strontium titanium tin oxide (Sr2TiSnO6) (space group No. 87)
functional: rev-vdW-DF2
m_e*: 0.56 m0